## cubic MgSc$_{2}$Ir (Fm-3m, cubic)
sX-LDA results
computed band gap: 0.00 eV